Q: What does transition-state theory with Eckart tunneling on r2SCAN-D4//ωB97X-D3(BJ) give for the abstraction In(CH3)3(g) + H(g) → In(CH2)(CH3)2(g) + H2(g)?
A: The log10 of the high-pressure-limit rate constant (cm³ molecule⁻¹ s⁻¹) at 100 °C is -11.2, the log10 of the high-pressure-limit rate constant (cm³ molecule⁻¹ s⁻¹) at 200 °C is -11.0, the log10 of the high-pressure-limit rate constant (cm³ molecule⁻¹ s⁻¹) at 300 °C is -10.9 and the log10 of the high-pressure-limit rate constant (cm³ molecule⁻¹ s⁻¹) at 400 °C is -10.7.

Task: estimate the transition-state theory with Eckart tunneling on r2SCAN-D4//ωB97X-D3(BJ) result for the bimolecular gas-phase insertion step SiHCl + SiH(CH3)3 → CH3Si(CH3)2SiH2Cl (remark: the same calculation in ωB97M-V missed its lab check on rates; overstated, as the saddle lies below the reactants; may be far slower at low pressure).
Answer: log10 of the high-pressure-limit rate constant (cm³ molecule⁻¹ s⁻¹) at 100 °C -9.5, log10 of the high-pressure-limit rate constant (cm³ molecule⁻¹ s⁻¹) at 200 °C -10.1, log10 of the high-pressure-limit rate constant (cm³ molecule⁻¹ s⁻¹) at 300 °C -10.7 and log10 of the high-pressure-limit rate constant (cm³ molecule⁻¹ s⁻¹) at 400 °C -11.2

Task: estimate the transition-state theory with Eckart tunneling on CCSD(T)//ωB97X-D3(BJ) result for the bimolecular gas-phase exchange SiH2I2 + Al(CH3)3 → SiH2ICH3 + Al(CH3)2I (remark: not checked against measurements; its basis overbinds saddles with such heavy atoms, so the barrier is probably too low).
Answer: log10 of the high-pressure-limit rate constant (cm³ molecule⁻¹ s⁻¹) at 100 °C -26.2, log10 of the high-pressure-limit rate constant (cm³ molecule⁻¹ s⁻¹) at 200 °C -23.9, log10 of the high-pressure-limit rate constant (cm³ molecule⁻¹ s⁻¹) at 300 °C -22.3 and log10 of the high-pressure-limit rate constant (cm³ molecule⁻¹ s⁻¹) at 400 °C -21.2

Task: estimate the transition-state theory with Eckart tunneling on ωB97M-V//ωB97X-D3(BJ) result for the gas-phase oxidative addition Ir(EtCp) + H2O → IrH(EtCp)(OH) (remark: this method missed its lab check on rates; needs a change of spin, so may be far slower; overstated, as the saddle lies below the reactants; may be far slower at low pressure; strong spin-orbit coupling is left out).
Answer: log₁₀ k_∞ at 100 °C (singlet PES, k_∞ in cm³ molec⁻¹ s⁻¹) -9.3, log₁₀ k_∞ at 200 °C (singlet PES, k_∞ in cm³ molec⁻¹ s⁻¹) -9.4, log₁₀ k_∞ at 300 °C (singlet PES, k_∞ in cm³ molec⁻¹ s⁻¹) -9.9 and log₁₀ k_∞ at 400 °C (singlet PES, k_∞ in cm³ molec⁻¹ s⁻¹) -10.5

Task: estimate the transition-state theory with Eckart tunneling on r2SCAN-D4//ωB97X-D3(BJ) result for the gas-phase abstraction Ru(EtCp)(dmpd) + CH3 → Ru(cyclo[C(CH2CH2)CHCHCHCH])(dmpd) + CH4 (dmpd: 2,4-dimethylpentadienyl) (remark: not checked against measurements).
Answer: log10 of the high-pressure-limit rate constant (cm³ molecule⁻¹ s⁻¹) at 100 °C -19.1, log10 of the high-pressure-limit rate constant (cm³ molecule⁻¹ s⁻¹) at 200 °C -17.9, log10 of the high-pressure-limit rate constant (cm³ molecule⁻¹ s⁻¹) at 300 °C -17.1 and log10 of the high-pressure-limit rate constant (cm³ molecule⁻¹ s⁻¹) at 400 °C -16.5

Q: What does transition-state theory with Eckart tunneling on PW6B95-D3(BJ)//ωB97X-D3(BJ) give for the gas-phase reaction MoO2Br2 + B(OH)(OSiH3)2 → MoO(OB(OSiH3)2)(OH)Br2 (second reactant: a molecular model of boron's hydroxyl; surface modeled: silica) (remark: not checked against measurements; part of the path wasn't followed, so the barrier may be higher)?
A: The log10 of the high-pressure-limit rate constant (cm³ molecule⁻¹ s⁻¹) at 100 °C is -27.4, the log10 of the high-pressure-limit rate constant (cm³ molecule⁻¹ s⁻¹) at 200 °C is -25.1, the log10 of the high-pressure-limit rate constant (cm³ molecule⁻¹ s⁻¹) at 300 °C is -23.6 and the log10 of the high-pressure-limit rate constant (cm³ molecule⁻¹ s⁻¹) at 400 °C is -22.5.

Q: What does transition-state theory with Eckart tunneling on ωB97M-V//ωB97X-D3(BJ) give for CuCl + CH3CH2I → Cu(C2H5)ClI (gas phase, oxidative addition) (remark: this method missed its lab check on rates; a lower saddle may exist; needs a change of spin, so may be far slower; may be far slower at low pressure; the pair may be trapped as a complex; a path in another spin may be far faster; backside and radical paths weren't searched)?
A: The triplet-channel log₁₀[k_∞(100 °C)/(cm³ molecule⁻¹ s⁻¹)] is -41.6, the triplet-channel log₁₀[k_∞(200 °C)/(cm³ molecule⁻¹ s⁻¹)] is -35.5, the triplet-channel log₁₀[k_∞(300 °C)/(cm³ molecule⁻¹ s⁻¹)] is -31.5 and the triplet-channel log₁₀[k_∞(400 °C)/(cm³ molecule⁻¹ s⁻¹)] is -28.6.

Q: What does transition-state theory with Eckart tunneling on r2SCAN-D4//ωB97X-D3(BJ) give for the gas-phase ligand exchange MoO2Br2 + BCl3 → MoO2BrCl + BBrCl2 (remark: not checked against measurements)?
A: The log10 of the high-pressure-limit rate constant (cm³ molecule⁻¹ s⁻¹) at 100 °C is -22.6, the log10 of the high-pressure-limit rate constant (cm³ molecule⁻¹ s⁻¹) at 200 °C is -20.9, the log10 of the high-pressure-limit rate constant (cm³ molecule⁻¹ s⁻¹) at 300 °C is -19.9 and the log10 of the high-pressure-limit rate constant (cm³ molecule⁻¹ s⁻¹) at 400 °C is -19.1.

Q: What does transition-state theory with Eckart tunneling on PBE0-D3(BJ)//ωB97X-D3(BJ) give for the gas-phase ligand exchange Ru(C2H5)Cp(CO)2 + BH3 → RuHCp(CO)2 + BH2CH2CH3 (remark: not checked against measurements; part of the path wasn't followed, so the barrier may be higher)?
A: The log10 of the high-pressure-limit rate constant (cm³ molecule⁻¹ s⁻¹) at 100 °C is -23.5, the log10 of the high-pressure-limit rate constant (cm³ molecule⁻¹ s⁻¹) at 200 °C is -21.4, the log10 of the high-pressure-limit rate constant (cm³ molecule⁻¹ s⁻¹) at 300 °C is -20.0 and the log10 of the high-pressure-limit rate constant (cm³ molecule⁻¹ s⁻¹) at 400 °C is -19.0.

Q: What does transition-state theory with Eckart tunneling on PW6B95-D3(BJ)//ωB97X-D3(BJ) give for the gas-phase proton-transfer reaction WCl5 + CH3OH → W(CH3O)Cl4 + HCl (remark: the same calculation in ωB97M-V missed its lab check on rates; overstated, as the saddle lies below the reactants; strong spin-orbit coupling is left out)?
A: The log10 of the high-pressure-limit rate constant (cm³ molecule⁻¹ s⁻¹) at 100 °C is -13.7, the log10 of the high-pressure-limit rate constant (cm³ molecule⁻¹ s⁻¹) at 200 °C is -13.7, the log10 of the high-pressure-limit rate constant (cm³ molecule⁻¹ s⁻¹) at 300 °C is -13.7 and the log10 of the high-pressure-limit rate constant (cm³ molecule⁻¹ s⁻¹) at 400 °C is -13.7.

Task: estimate the transition-state theory with Eckart tunneling on ωB97M-V//ωB97X-D3(BJ) result for gas-phase abstraction from IrH(CO)4 by CH3 to form Ir(CO)4 and CH4 (remark: not checked against measurements; strong spin-orbit coupling is left out).
Answer: log10 of the high-pressure-limit rate constant (cm³ molecule⁻¹ s⁻¹) at 100 °C -13.7, log10 of the high-pressure-limit rate constant (cm³ molecule⁻¹ s⁻¹) at 200 °C -13.5, log10 of the high-pressure-limit rate constant (cm³ molecule⁻¹ s⁻¹) at 300 °C -13.3 and log10 of the high-pressure-limit rate constant (cm³ molecule⁻¹ s⁻¹) at 400 °C -13.2

Task: estimate the transition-state theory with Eckart tunneling on ωB97M-V//ωB97X-D3(BJ) result for the bimolecular gas-phase exchange MoOCl3 + SiH(CH3)3 → MoH(O)Cl2 + SiCl(CH3)3 (remark: not checked against measurements).
Answer: log10 of the high-pressure-limit rate constant (cm³ molecule⁻¹ s⁻¹) at 100 °C -18.5, log10 of the high-pressure-limit rate constant (cm³ molecule⁻¹ s⁻¹) at 200 °C -17.9, log10 of the high-pressure-limit rate constant (cm³ molecule⁻¹ s⁻¹) at 300 °C -17.5 and log10 of the high-pressure-limit rate constant (cm³ molecule⁻¹ s⁻¹) at 400 °C -17.2

Q: What does transition-state theory with Eckart tunneling on r2SCAN-D4//ωB97X-D3(BJ) give for the gas-phase reaction HCl + SiH3OSiOSiH3 → SiHCl(OSiH3)2 (second reactant: a molecular model of a twofold Si, which is a silylene; surface modeled: silica) (remark: not checked against measurements)?
A: The log10 of the high-pressure-limit rate constant (cm³ molecule⁻¹ s⁻¹) at 100 °C is -14.6, the log10 of the high-pressure-limit rate constant (cm³ molecule⁻¹ s⁻¹) at 200 °C is -14.3, the log10 of the high-pressure-limit rate constant (cm³ molecule⁻¹ s⁻¹) at 300 °C is -14.1 and the log10 of the high-pressure-limit rate constant (cm³ molecule⁻¹ s⁻¹) at 400 °C is -13.9.

Task: estimate the transition-state theory with Eckart tunneling on PW6B95-D3(BJ)//ωB97X-D3(BJ) result for the gas-phase reaction Si(CH3)3(N(CH3)2) + Si(CH3)(OSiH3)3 → Si(CH3)4 + Si(OSiH3)3(N(CH3)2) (second reactant: a molecular model of a methyl; surface modeled: a low-k organosilicate) (remark: not checked against measurements).
Answer: log10 of the high-pressure-limit rate constant (cm³ molecule⁻¹ s⁻¹) at 100 °C -49.1, log10 of the high-pressure-limit rate constant (cm³ molecule⁻¹ s⁻¹) at 200 °C -42.6, log10 of the high-pressure-limit rate constant (cm³ molecule⁻¹ s⁻¹) at 300 °C -38.3 and log10 of the high-pressure-limit rate constant (cm³ molecule⁻¹ s⁻¹) at 400 °C -35.3

Task: estimate the transition-state theory with Eckart tunneling on CCSD(T)//ωB97X-D3(BJ) result for the silylation channel of the gas-phase SiH3N(CH3)2 + SiH4 reaction leading to CH3N(CH3)SiH2SiH3 + H2 (remark: not checked against measurements).
Answer: log10 of the high-pressure-limit rate constant (cm³ molecule⁻¹ s⁻¹) at 100 °C -47.3, log10 of the high-pressure-limit rate constant (cm³ molecule⁻¹ s⁻¹) at 200 °C -40.3, log10 of the high-pressure-limit rate constant (cm³ molecule⁻¹ s⁻¹) at 300 °C -35.6 and log10 of the high-pressure-limit rate constant (cm³ molecule⁻¹ s⁻¹) at 400 °C -32.3

Q: What does transition-state theory with Eckart tunneling on CCSD(T)//ωB97X-D3(BJ) give for Pt(CH3)2(CO)2 + H2 → PtH2(CH3)2(CO)2 (gas phase, oxidative addition) (remark: the same calculation in ωB97M-V missed its lab check on rates; may be far slower at low pressure; its basis overbinds saddles with such heavy atoms, so the barrier is probably too low)?
A: The log10 of the high-pressure-limit rate constant (cm³ molecule⁻¹ s⁻¹) at 100 °C is -27.7, the log10 of the high-pressure-limit rate constant (cm³ molecule⁻¹ s⁻¹) at 200 °C is -24.5, the log10 of the high-pressure-limit rate constant (cm³ molecule⁻¹ s⁻¹) at 300 °C is -22.3 and the log10 of the high-pressure-limit rate constant (cm³ molecule⁻¹ s⁻¹) at 400 °C is -20.8.

Q: What does transition-state theory with Eckart tunneling on PBE0-D3(BJ)//ωB97X-D3(BJ) give for gas-phase SiH2Cl2 activation by Rh(acac)(cod) leading to the oxidative addition product RhH(SiHCl2)(acac)(cod) (acac: acetylacetonate, cod: 1,5-cyclooctadiene) (remark: the same calculation in ωB97M-V missed its lab check on rates; may be far slower at low pressure)?
A: The log10 of the high-pressure-limit rate constant (cm³ molecule⁻¹ s⁻¹) at 100 °C is -16.5, the log10 of the high-pressure-limit rate constant (cm³ molecule⁻¹ s⁻¹) at 200 °C is -16.4, the log10 of the high-pressure-limit rate constant (cm³ molecule⁻¹ s⁻¹) at 300 °C is -16.3 and the log10 of the high-pressure-limit rate constant (cm³ molecule⁻¹ s⁻¹) at 400 °C is -16.2.

Task: estimate the transition-state theory with Eckart tunneling on PW6B95-D3(BJ)//ωB97X-D3(BJ) result for the gas-phase protolysis Mo(CH2CHCH2)Cp(CO)2 + HCOOH → Mo(HCOO)Cp(CO)2 + CH3CHCH2 (remark: the same calculation in ωB97M-V missed its lab check on rates; a lower saddle may exist).
Answer: log10 of the high-pressure-limit rate constant (cm³ molecule⁻¹ s⁻¹) at 100 °C -31.2, log10 of the high-pressure-limit rate constant (cm³ molecule⁻¹ s⁻¹) at 200 °C -27.7, log10 of the high-pressure-limit rate constant (cm³ molecule⁻¹ s⁻¹) at 300 °C -25.3 and log10 of the high-pressure-limit rate constant (cm³ molecule⁻¹ s⁻¹) at 400 °C -23.6

Q: What does transition-state theory with Eckart tunneling on PBE0-D3(BJ)//ωB97X-D3(BJ) give for the bimolecular gas-phase exchange GaF3 + Si2H6 → GaHF2 + SiH3SiH2F (remark: not checked against measurements; overstated, as the saddle lies below the reactants)?
A: The log10 of the high-pressure-limit rate constant (cm³ molecule⁻¹ s⁻¹) at 100 °C is -14.5, the log10 of the high-pressure-limit rate constant (cm³ molecule⁻¹ s⁻¹) at 200 °C is -14.4, the log10 of the high-pressure-limit rate constant (cm³ molecule⁻¹ s⁻¹) at 300 °C is -14.3 and the log10 of the high-pressure-limit rate constant (cm³ molecule⁻¹ s⁻¹) at 400 °C is -14.2.

Q: What does transition-state theory with Eckart tunneling on ωB97M-V//ωB97X-D3(BJ) give for the gas-phase abstraction Ru(dmbd)(CO)3 + OH → Ru(CH3C(CH2)C(CH2)CH2)(CO)3 + H2O (dmbd: 2,3-dimethylbutadiene) (remark: not checked against measurements)?
A: The log10 of the high-pressure-limit rate constant (cm³ molecule⁻¹ s⁻¹) at 100 °C is -13.1, the log10 of the high-pressure-limit rate constant (cm³ molecule⁻¹ s⁻¹) at 200 °C is -13.1, the log10 of the high-pressure-limit rate constant (cm³ molecule⁻¹ s⁻¹) at 300 °C is -13.0 and the log10 of the high-pressure-limit rate constant (cm³ molecule⁻¹ s⁻¹) at 400 °C is -12.9.

Task: estimate the transition-state theory with Eckart tunneling on ωB97M-V//ωB97X-D3(BJ) result for the gas-phase reaction SiCl3(CH2CH2CH3) + cyclo[OSiH2OSiH2OSiH2] → SiCl2(CH2CH2CH3)(OSiH2OSiH2OSiH2Cl) (second reactant: a molecular model of a siloxane ring of three Si; surface modeled: silica) (remark: not checked against measurements; part of the path wasn't followed, so the barrier may be higher).
Answer: log10 of the high-pressure-limit rate constant (cm³ molecule⁻¹ s⁻¹) at 100 °C -31.8, log10 of the high-pressure-limit rate constant (cm³ molecule⁻¹ s⁻¹) at 200 °C -28.4, log10 of the high-pressure-limit rate constant (cm³ molecule⁻¹ s⁻¹) at 300 °C -26.1 and log10 of the high-pressure-limit rate constant (cm³ molecule⁻¹ s⁻¹) at 400 °C -24.5

Task: estimate the transition-state theory with Eckart tunneling on PBE0-D3(BJ)//ωB97X-D3(BJ) result for the gas-phase reaction HCl + cyclo[OSiH2OSiH2OSiH2OSiH2] → HOSiH2OSiH2OSiH2OSiH2Cl (second reactant: a molecular model of a siloxane ring of four Si; surface modeled: silica) (remark: not checked against measurements; part of the path wasn't followed, so the barrier may be higher).
Answer: log10 of the high-pressure-limit rate constant (cm³ molecule⁻¹ s⁻¹) at 100 °C -23.6, log10 of the high-pressure-limit rate constant (cm³ molecule⁻¹ s⁻¹) at 200 °C -21.4, log10 of the high-pressure-limit rate constant (cm³ molecule⁻¹ s⁻¹) at 300 °C -19.9 and log10 of the high-pressure-limit rate constant (cm³ molecule⁻¹ s⁻¹) at 400 °C -18.8

Q: What does transition-state theory with Eckart tunneling on r2SCAN-D4//ωB97X-D3(BJ) (ωB97X-V for some structures) give for the silylation channel of the gas-phase MoOCl4 + SiH4 reaction leading to MoO(SiH3)Cl3 + HCl (remark: not checked against measurements)?
A: The log10 of the high-pressure-limit rate constant (cm³ molecule⁻¹ s⁻¹) at 100 °C is -28.8, the log10 of the high-pressure-limit rate constant (cm³ molecule⁻¹ s⁻¹) at 200 °C is -25.4, the log10 of the high-pressure-limit rate constant (cm³ molecule⁻¹ s⁻¹) at 300 °C is -23.1 and the log10 of the high-pressure-limit rate constant (cm³ molecule⁻¹ s⁻¹) at 400 °C is -21.5.

Task: estimate the transition-state theory with Eckart tunneling on ωB97M-V//ωB97X-D3(BJ) result for the gas-phase protolysis MoCl4 + (CH3)3CNH2 → Mo((CH3)3CNH)Cl3 + HCl (remark: this method missed its lab check on rates).
Answer: log10 of the high-pressure-limit rate constant (cm³ molecule⁻¹ s⁻¹) at 100 °C -19.3, log10 of the high-pressure-limit rate constant (cm³ molecule⁻¹ s⁻¹) at 200 °C -18.3, log10 of the high-pressure-limit rate constant (cm³ molecule⁻¹ s⁻¹) at 300 °C -17.7 and log10 of the high-pressure-limit rate constant (cm³ molecule⁻¹ s⁻¹) at 400 °C -17.1